DFT results

Compound & Space group & Theory & Remark & V/N [Å³ per atom] \\
\hline
Ba$_{2}$FeAgO$_{6}$ & Fm$\bar{3}$m, No. 225 & MS-PBEl & not the ground state & 13.4 \\
BaSrCuSb2 & Cmc21 & GGA-PBEsol & - & 31.7 \\
HgGeS & P3m1 & LDA & doubtful: it relaxed to a cell whose proportions differ from the given one's by over 8% & 20.0 \\
Hg$_{5}$S$_{4}$Se & I4/mmm, No. 139 & r²SCAN & - & 21.7 \\